First-principles data

Formula, Space group, System, Theory, Result
Ge₂Mo₃Si₄, "Fmmm, No. 69", species: Fe O2, r²SCAN, energy given off on taking up solid Fe 0.11 eV per Fe atom; mass that the first step takes up as Fe 41.0 %; energy given off on taking up O2 8.51 eV per molecule; mass that the first step takes up as O2 8.2 %
AuCHf₂, "Cmcm, No. 63", species: Fe, r²SCAN, energy given off on taking up solid Fe 0.08 eV per Fe atom; mass that the first step takes up as Fe 2.0 %